1. hexagonal Co₃N: PBEsol+DMFT max. long-lived d moment (PM state) 0.517 Bohr magnetons, max. instantaneous d moment 1.553 Bohr magnetons, quasiparticle mass enhancement 2.054
2. Rh₇Al in Fm3̄m: PBEsol+DMFT max. long-lived d moment (PM state) 0.109 Bohr magnetons, max. instantaneous d moment 1.342 Bohr magnetons, quasiparticle mass enhancement 1.196
3. CrIr₂ in Cmcm: PBEsol+DMFT max. long-lived d moment (PM state) 0.225 Bohr magnetons, max. instantaneous d moment 2.050 Bohr magnetons, quasiparticle mass enhancement 1.152
4. MnPd₂Li in Fm3̄m, constrained to the MnPd₂Ga lattice: PBEsol+DMFT max. long-lived d moment (PM state) 4.052 Bohr magnetons, max. instantaneous d moment 4.125 Bohr magnetons
5. Nb₂Co₂GaBi in I4̄2d: PBEsol+DMFT max. long-lived d moment (PM state) 0.041 Bohr magnetons, max. instantaneous d moment 1.737 Bohr magnetons
6. MoPd6Au2 in C2/m: PBEsol+DMFT max. long-lived d moment (PM state) 0.598 Bohr magnetons, max. instantaneous d moment 1.938 Bohr magnetons, quasiparticle mass enhancement 1.239
7. CrMoFe₂As₄ in Pm: PBEsol+DMFT max. long-lived d moment (PM state) 2.440 Bohr magnetons, max. instantaneous d moment 2.962 Bohr magnetons
8. CrGeAl₂ in I4/mmm, pressurized to 15 GPa: PBEsol+DMFT max. long-lived d moment (PM state) 1.352 Bohr magnetons, max. instantaneous d moment 2.254 Bohr magnetons
9. NiPt in Pmma: PBEsol+DMFT max. long-lived d moment (PM state) 0.376 Bohr magnetons, max. instantaneous d moment 1.070 Bohr magnetons, quasiparticle mass enhancement 1.696
10. ilmenite NiTiO₃ in R3̄, pressurized to 4 GPa: PBEsol+DMFT max. long-lived d moment (PM state) 1.837 Bohr magnetons, max. instantaneous d moment 1.886 Bohr magnetons
11. MnMoO₄ in P4/nbm, constrained to the CaMoO₄ lattice: PBEsol+DMFT max. long-lived d moment (PM state) 4.895 Bohr magnetons, max. instantaneous d moment 4.906 Bohr magnetons
12. BaInVF6 in P312: PBEsol+DMFT max. long-lived d moment (PM state) 1.970 Bohr magnetons, max. instantaneous d moment 2.083 Bohr magnetons
13. VZnCd2In3 in C2/m: PBEsol+DMFT max. long-lived d moment (PM state) 0.807 Bohr magnetons, max. instantaneous d moment 2.309 Bohr magnetons, quasiparticle mass enhancement 1.468
14. 1T-PdSe₂ in P3̄m1: PBEsol+DMFT max. long-lived d moment (PM state) 0.037 Bohr magnetons, max. instantaneous d moment 0.952 Bohr magnetons, quasiparticle mass enhancement 1.033
15. Mn₂Co₃Pt₄Ni₃ in P2/m: PBEsol+DMFT max. long-lived d moment (PM state) 3.624 Bohr magnetons, max. instantaneous d moment 3.772 Bohr magnetons
16. RuCuO₃ in R3̄, constrained to the FeCuO₃ lattice: PBEsol+DMFT max. long-lived d moment (PM state) 0.559 Bohr magnetons, max. instantaneous d moment 1.638 Bohr magnetons, quasiparticle mass enhancement 2.034